We ran optB88-vdW on SrCaN4 (space group C2) (+2% uniaxial strain along [010]) and found that its density of states within about 0.2 eV of the Fermi energy is 0.459 states/eV per atom.
We ran PBEsol on CoTlSi (space group P21/m) and found that its average distance from the Tl site to its 10 nearest neighbors is 2.996 Å.
We ran PET-MAD-S 1.6 (machine-learned potential) on Ir5Pt3 (space group P4/mmm) (at 2.5 GPa) and found that its volume is 14.5 Å^3/atom.
When Ca3PbF8 (space group Pm-3m) is calculated with PBEsol, the harmonic average of the effective mass of holes over crystal directions is 2.216 m₀, the Voigt–Reuss–Hill shear modulus is 34.80 GPa, the Young's modulus (Voigt–Reuss–Hill average) is 91.58 GPa, the highest Γ-point phonon frequency of the simulation cell is 389.6 1/cm, the ΔH_mix relative to CaF2 (Fm-3m) and PbF2 (Fm-3m) is 17.96 meV per atom and the Hill-averaged Poisson ratio is 0.316.
When HfP2 (space group P4/nmm) is calculated with LDA (VWN), the density of states within about 0.2 eV of the Fermi energy is 0.314 states/eV per atom.
When Rb2Li2SiO4 (space group C2/m) is calculated with PBEsol (remark: without LO-TO splitting), the top zone-centre optical mode is 770 1/cm.
When Hf2Mo (space group Cmcm) (-1% uniaxial strain along [010]) is calculated with PBEsol (remark: without LO-TO splitting), the top zone-centre optical mode is 187 1/cm.
When SiSSe (space group C2/m) is calculated with r2SCAN+D3(BJ), the lowest ω_opt(Γ) (< 0 if imaginary) is 61.17 1/cm.
When Zr2CoGe (space group P21/m) is calculated with PBEsol, the volume is 17.3 Å^3/atom.
We ran PBEsol on In3P2Bi (space group I-4m2) and found that its directionally averaged lattice thermal conductivity κ_L at 300 K is 4.557 W/(m K), its phonon thermal conductivity κ_ph in the plane normal to c at 300 K is 5.367 W/(m K) and its isotopically pure lattice thermal conductivity κ_pure at 300 K, averaged over x, y and z is 4.562 W/(m K).
When rhombohedral barium bismuth oxide (space group R-3) (+2.25% biaxial strain in the (11-20) plane) is calculated with r2SCAN+rVV10 (remark: doubtful: the cells may differ in a second way, such as a distortion that only some of them made, so their differences needn't come from the stated change), the ΔE vs. the undeformed cell is 5.307 meV per atom.
When PdIn2 (space group Fm-3m) is calculated with LDA, the density of states within about 0.2 eV of the Fermi energy is 0.366 states/eV per atom, the Fermi-surface average of v_F is 11.95 10⁵ m/s, the Voigt–Reuss–Hill shear modulus is 28.78 GPa, the Young's modulus (Voigt–Reuss–Hill average) is 79.01 GPa, the c11 is 138.2 GPa and the c12 is 85.81 GPa.